At the r²SCAN+rVV10 level, the band of the rock of CH3 bonded to Ge (2 modes per cell) at the reacting site after the step SiH3CH3(g) → SiH3* + CH3* (at the two atoms of one dimer (bare Ge and bare Ge)) on (2×1) Si(001) with H termination everywhere else (computational cell 2.4 nm² in area) (remark: not checked against measurements; this method's intensities are noisy on Si and Ge, and weak ones by twofold or more; the product may have lower forms) shows an out-of-plane IR intensity per cell of 0.3 km/mol.

According to HSE06-D3(BJ), the band of the antisymmetric N-H stretch of NH2 bonded to Si (4 modes per cell) at the reacting site after the step N-H* + HfCl4 → N-HfCl3* + HCl on α-cristobalite SiO2(101) with 4.9 NH2 per nm² (1.6 nm² cell) (remark: not checked against measurements; one of several forms of this termination; the product may have lower forms) has an out-of-plane IR intensity per cell of 16 km/mol.

According to rev-vdW-DF2, the band of the antisymmetric Si-N stretch of NH bonded to two Si (one mode per cell) at the reacting site before the step N-H* + Hf(OMe)4 → N-Hf(OMe)3* + MeOH on (0001) surface of β-Si$_{3}$N$_{4}$ bearing 6.0 NH$_{2}$ and 6.0 NH per square nanometer (computational cell 1.5 nm² in area) (remark: not checked against measurements; less sure, as it couples to atoms that were held) has an out-of-plane IR intensity per cell of 2.1 km/mol.